1. r-TiO$_{2}$ (rutile phase), (100) film at -0.5% biaxial strain, space group Pnnm: r²SCAN+rVV10 (remark: not checked against measurements) mean bond distance around Ti 1.951 angstrom, shortest Ti bond length 1.941 angstrom, effective CN of Ti atoms 6, greatest distance of any Ti atom from its ideal site 0.00 angstrom, greatest distance of any O atom from its ideal site 0.02 angstrom